Task: estimate the PBEsol ΔSCF on HSE06 geometries result for a Hf atom (bonded to 6 O at 2.02 to 2.24 Å; 2.1 Å from the defect's centre; 4.0 Å into the monoclinic HfO2 from the interface) at an O vacancy (charge -1; spin moment 1 μB; 2.5 Å into the monoclinic HfO2 from the interface) in a stack of monoclinic-phase (001) HfO2 on top of a-SiO2 (remark: atoms' shifts narrowly missed their lab check; one small model of the interface; the mean of any spin-split line; includes a move of the unpaired electrons, which photoemission may not show; the frozen core made Hf's shifts 21% too large in test molecules).
Answer: ΔE_B(Hf 4f) relative to the same atom in the defect-free system -1.35 eV

Task: estimate the r2SCAN ΔSCF on HSE06 geometries result for a Hf atom (bonded to 7 O at 2.04 to 2.67 Å; 3.4 Å from the defect's centre; 2.3 Å into the amorphous HfO2 from the SiO2/HfO2 interface nearest the channel's upper face) at an O vacancy (charge +2; 3.5 Å into the amorphous HfO2 from the SiO2/HfO2 interface nearest the channel's upper face) in a stack of HfO2/SiO2 on Si(110) (remark: atoms' shifts narrowly missed their lab check; one small model of the interface; includes a wider rearrangement of the stack; atoms move off their sites; the defect has rebonded away from its first site; without the defect, a final state kept from drawing electrons into an empty level; a final state kept from drawing electrons into an empty level; the frozen core made Hf's shifts 21% too large in test molecules).
Answer: ΔE_B(Hf 4f) relative to the same atom in the defect-free system 0.72 eV

Task: estimate the PBEsol ΔSCF on HSE06 geometries result for a Hf atom (bonded to 6 O at 2.06 to 2.30 Å; 2.1 Å from the defect's centre; 4.0 Å into the orthorhombic Hf0.5Zr0.5O2 from the interface) at an O vacancy (charge -2; 4.5 Å into the orthorhombic Hf0.5Zr0.5O2 from the interface) in a stack of o-Hf0.5Zr0.5O2(100) on a-SiO2 (remark: atoms' shifts narrowly missed their lab check; one small model of the interface; the alloy is an ordered stand-in; the frozen core made Hf's shifts 21% too large in test molecules).
Answer: ΔE_B(Hf 4f) relative to the same atom in the defect-free system -0.88 eV, Hf 4f initial-state shift referenced to the same atom without the defect -0.29 eV and contribution of final-state screening to the hafnium 4f XPS shift compared with the same atom without the defect -0.59 eV